Task: estimate the r²SCAN+rVV10 result for P63/mmc Cd(0001) on Im-3m Mo(110), fit 3.
Answer: work of separation 2.73 J/m², shortest distance across 2.87 Å and contact potential -0.801 eV

Q: What does r²SCAN+rVV10 give for cubic AlP(110) with a tetragonal Hf$_2$Si(001) overlayer (remark: this method failed a lab check: work of separation)?
A: The work of separation is 2.71 J/m².

Q: What does r²SCAN+rVV10 give for R-3m Ca2PI(10-14) on I-42d CuInSe2(110)?
A: The work of separation is 0.771 J/m², the shortest distance across is 2.20 Å and the interface dipole is -1.47 eV.

Task: estimate the r²SCAN+rVV10 result for LaCuSb2 (space group P4/nmm).
Answer: bulk modulus 73 GPa

Task: estimate the DFT (r2SCAN) result for Co$_3$Cu deposited on a-HfO$_2$ (remark: a learned potential made the glass).
Answer: work function of the parted electrode 4.27 eV and unrelaxed work of separation 1.71 J/m²

Q: What does r²SCAN+rVV10 give for cubic CeO$_2$(110) with a cubic Cu$_3$TaS$_4$(110) overlayer?
A: The work of separation is 0.920 J/m², the shortest distance across is 1.86 Å and the interface dipole is 1.07 eV.

Task: estimate the r²SCAN+rVV10 with HSE06 band edges result for Fd-3m Ge(100) on I-4 Hg2GeSe4(001).
Answer: valence offset (film less substrate) 0.714 eV and conduction offset (film less substrate) 0.264 eV

Task: estimate the r²SCAN+rVV10 with HSE06 band edges result for Im-3m V(110) on F-43m HoNiSb(110) (remark: this method failed a lab check: a barrier's change between two metals on one substrate; 4f levels left out).
Answer: electron barrier 0.153 eV and hole barrier 0.261 eV

Q: What does DFT (r2SCAN) give for Dy3Pd2Hg3 (space group P-62m)?
A: The bulk modulus is 83 GPa.

Q: What does r²SCAN+rVV10 with HSE06 band edges give for hexagonal WS$_2$(0001)/hexagonal AlN(11$\bar{2}$0), fit 3?
A: The valence offset (film less substrate) is 1.05 eV and the conduction offset (film less substrate) is -3.09 eV.

Q: What does r²SCAN+rVV10 give for BL TaSe$_2$Br$_2$?
A: The normal stiffness is 43.0 GPa/nm, the shear stiffness is 10.0 GPa/nm and the gap between the layers' outermost nuclei is 2.25 Å.

Q: What does r²SCAN+rVV10 with HSE06 band edges give for cubic SrTe(100)/hexagonal MoSe$_2$(0001)?
A: The valence offset (film less substrate) is 0.554 eV and the conduction offset (film less substrate) is 1.35 eV.

Task: estimate the DFT (r2SCAN) result for the (102) surface of CuBe2GaS4 (space group I-42m).
Answer: ionization potential 5.31 eV

Task: estimate the HSE06 + SOC result for Al$_{0.0625}$Ga$_{0.9375}$P$_{0.625}$Sb$_{0.375}$/AlAs on GaAs(001).
Answer: electron barrier from the first layer into the second -0.290 eV, hole barrier from the first layer into the second 0.852 eV, calculated first layer's gap 1.41 eV and calculated second layer's gap 1.97 eV

Task: estimate the r²SCAN+rVV10 result for hexagonal Na$_3$P(10$\bar{1}$1) with a trigonal BaMg$_2$Bi$_2$(10$\bar{1}$1) overlayer, fit 3.
Answer: work of separation 0.849 J/m², shortest distance across 2.49 Å and interface dipole 1.18 eV

Q: What does HSE06 + SOC give for AlGaAs (18.75% Al)/MgS on Ge(110) (remark: this method failed a lab check: barrier for electrons)?
A: The electron barrier from the first layer into the second is 0.323 eV.